Within PET-MAD-S 1.6 (machine-learned potential), HfPdCuIn (space group F-43m) is found to have a volume per atom of 16.8 Å^3/atom.